Calculated properties

Ho5 I1 O12 Sr1 in P1 by GGA-PBE → D_calc 7.55 g cm⁻³, energy above the convex hull of competing phases -32 meV/atom
SmMg₄Cd₅ intermetallic in P4/m by a learned potential, on a structure that the potential relaxed and DFT didn't → equilibrium volume V0 from ML force field relaxation only (no DFT relaxation) 21.82 A^3/atom, MLFF formation energy E_form of the MLFF-optimised structure without DFT re-optimisation -0.139 eV atom⁻¹, MLIP energy above competing phases (MLIP-relaxed structure, no DFT relaxation) 42 meV/atom